{"formula": "Zr₆N₆TeS₂", "sg": "#162", "xc": "HSE06", "calculated VBM–CBM gap [eV]": 1.09}